{"compound": "bare Cu(111)", "system": "reaction Ru(EtCp)(dmpd) → C14H19Ru* + H* (by C-H scission; Ru(EtCp)(dmpd) = (2,4-dimethylpentadienyl)(ethylcyclopentadienyl)ruthenium) at a full inhibitor layer of aniline (bound by aniline → C6H6N* + ½ H2; 5.4 per nm²), less one molecule per cell,, 1.48 nm² cell", "method": "r2SCAN+rVV10", "remark": "not checked against measurements; a structure isn't fully relaxed; a surface atom is drawn up, over an unknown barrier; from a constrained structure, not a true saddle", "transition-state energy referenced to the reactants at infinite separation [eV]": 2.80, "activation energy from the adsorbed state [eV]": 3.41, "transition-state destabilization by the inhibitor (positive if raised), inhibited minus uninhibited surface at their respective best sites [eV]": 2.88}
{"compound": "amorphous HfO₂ surface with an OH density of 6.7 nm⁻²", "system": "reaction [C8H11O2Si]* + HfCp(NMe2)3 → NMe2* + [C8H11O2Si]Hf(C5H5)(NMe2)2* (HfCp(NMe2)3 = (cyclopentadienyl)tris(dimethylamido)hafnium) at a full inhibitor layer of trimethoxy(phenyl)silane (bound by SiPh(OMe)3 + H* → SiC8H11O2* + CH4O; 2.5 per nm²), 1.19 nm² cell", "method": "ωB97M-V//r2SCAN+rVV10", "remark": "not checked against measurements; from a constrained structure, not a true saddle; one patch of a glass that a learned potential made", "transition-state energy referenced to the reactants at infinite separation [eV]": 2.86, "activation energy from the adsorbed state [eV]": 3.77}
{"compound": "Mo(110), with half a layer of O in threefold hollows (2×1)", "system": "reaction MoO2Cl2 → MoO2Cl* + Cl*, 1.12 nm² cell", "method": "rev-vdW-DF2//r2SCAN+rVV10", "remark": "r2SCAN+rVV10 missed its lab check on barriers; a lower path may exist; its electronic state is in doubt; other bonds change too; the path was followed in a higher electronic state", "transition-state energy referenced to the reactants at infinite separation [eV]": -1.70}
{"compound": "bare TiN(100)", "system": "reaction MoCl5 → MoCl4* + Cl* at a full inhibitor layer of phenol (bound by phenol → C6H5O* + ½ H2; 5.6 per nm²), less one molecule per cell,, 1.78 nm² cell", "method": "optB88-vdW//r2SCAN+rVV10", "remark": "not checked against measurements; the top may be a constrained point on the way into the layer", "transition-state energy referenced to the reactants at infinite separation [eV]": 0.22, "transition-state destabilization by the inhibitor (positive if raised), inhibited minus uninhibited surface at their respective best sites [eV]": 5.29}
{"compound": "hydroxyl-covered wurtzite ZnO(0001) (bridging OH coverage 5.6 nm⁻²)", "system": "reaction Ru(tmm)(CO)3 → Ru(tmm)(CO)2* + CO (Ru(tmm)(CO)3 = tricarbonyl(trimethylenemethane)ruthenium) at a full inhibitor layer of (dimethylamino)trimethylsilane (bound by SiMe3(NMe2) + H* → SiC3H9* + C2H7N; 2.8 per nm²), less one molecule per cell,, 1.44 nm² cell", "method": "optB88-vdW//r2SCAN+rVV10", "remark": "not checked against measurements; from a constrained structure, not a true saddle; the polar slab has an unscreened field", "transition-state energy referenced to the reactants at infinite separation [eV]": 0.74, "activation energy from the adsorbed state [eV]": 1.73, "transition-state destabilization by the inhibitor (positive if raised), inhibited minus uninhibited surface at their respective best sites [eV]": 0.26}
{"compound": "clean W(110)", "system": "reaction [C6H5N]H* + MoOCl4 → [C6H5N]MoCl4(OH)* at a full inhibitor layer of aniline (bound by aniline → C6H6N* + ½ H2; 2.7 per nm²), 1.48 nm² cell", "method": "optB88-vdW//r2SCAN+rVV10", "remark": "not checked against measurements", "transition-state energy referenced to the reactants at infinite separation [eV]": -2.01, "activation energy from the adsorbed state [eV]": 1.02, "reaction energy with the products still adsorbed, referenced to the separated reactants [eV]": -2.34}
{"compound": "clean Ru(0001)", "system": "reaction [C3H4F3S]* + Ru(EtCp)2 → EtCp* + [C3H4F3S]Ru(EtCp) (Ru(EtCp)2 = bis(ethylcyclopentadienyl)ruthenium) at a full inhibitor layer of CF3C2H4SH (bound by CF3C2H4SH → C3H4SF3* + ½ H2; 5.7 per nm²), less one molecule per cell,, 1.57 nm² cell", "method": "rev-vdW-DF2//r2SCAN+rVV10", "remark": "not checked against measurements; an inhibitor lifts off the surface, over an unknown barrier; includes a rearrangement of the surface; the reference layer relaxed to a lower form; the top may be a constrained point on the way into the layer", "transition-state energy referenced to the reactants at infinite separation [eV]": 3.74}
{"compound": "methyl-terminated amorphous SiO₂ with residual OH (2.8 Si-CH₃ and 1.4 OH per nm²), a model of SiOCH", "system": "reaction Ru(tmm)(CO)3 → Ru(tmm)(CO)2* + CO (Ru(tmm)(CO)3 = tricarbonyl(trimethylenemethane)ruthenium) at a full inhibitor layer of 1,3-diisopropylimidazol-2-ylidene (bound by IiPr + H* → C9H17N2*; 0.7 per nm²), 1.45 nm² cell", "method": "HSE06-D3(BJ)//r2SCAN+rVV10", "remark": "not checked against measurements; from a constrained structure, not a true saddle; one patch of a glass that a learned potential made; the slab may have a lower form", "transition-state energy referenced to the reactants at infinite separation [eV]": 2.19, "activation energy from the adsorbed state [eV]": 2.82, "transition-state destabilization by the inhibitor (positive if raised), inhibited minus uninhibited surface at their respective best sites [eV]": 1.04}
{"compound": "hydroxylated m-ZrO₂(-111) slab carrying 4.5 bridging OH per nm²", "system": "reaction Ru(acac)2(CO)2 → Ru(acac)2(CO)* + CO (Ru(acac)2(CO)2 = bis(acetylacetonato)dicarbonylruthenium), 1.33 nm² cell", "method": "HSE06-D3(BJ)//r2SCAN+rVV10", "remark": "r2SCAN+rVV10 missed its lab check on barriers", "transition-state energy referenced to the reactants at infinite separation [eV]": 0.33}
{"compound": "amorphous Al₂O₃ surface with an OH density of 7.2 nm⁻²", "system": "reaction Si2H6 → SiH2(SiH3)* + H* (with one of the surface's OH pulled off it and onto the Si, so that the unit has no bond to the surface), 1.11 nm² cell", "method": "ωB97M-V//r2SCAN+rVV10", "remark": "r2SCAN+rVV10 missed its lab check on barriers; a lower path may exist; one patch of a glass that a learned potential made; the saddle may be that of another motion; the slab has a lower form", "transition-state energy referenced to the reactants at infinite separation [eV]": 0.85}
{"compound": "Ge(100) (2×1) reconstructed surface with every dimer atom capped by one H", "system": "reaction MoF6 → MoF5* + F*, 1.28 nm² cell", "method": "rev-vdW-DF2//r2SCAN+rVV10", "remark": "r2SCAN+rVV10 missed its lab check on barriers; a structure isn't fully relaxed; its electronic state is in doubt", "transition-state energy referenced to the reactants at infinite separation [eV]": 1.16}
{"compound": "bare (001) face of TiSi₂ in the C54 structure (Strukturbericht notation)", "system": "reaction Hf(MeCp)2Me2 → C14H19Hf* + H* (by C-H scission; Hf(MeCp)2Me2 = dimethylbis(methylcyclopentadienyl)hafnium), 1.57 nm² cell", "method": "rev-vdW-DF2//r2SCAN+rVV10", "remark": "r2SCAN+rVV10 missed its lab check on barriers; the slab has a lower form", "transition-state energy referenced to the reactants at infinite separation [eV]": -0.76}
{"compound": "Si(110), with one H on each top Si atom", "system": "reaction Si-H* + RuO4 → Si-(RuO4·H)*, 1.25 nm² cell", "method": "HSE06-D3(BJ)//r2SCAN+rVV10", "remark": "r2SCAN+rVV10 missed its lab check on barriers; a lower path may exist", "transition-state energy referenced to the reactants at infinite separation [eV]": -0.22}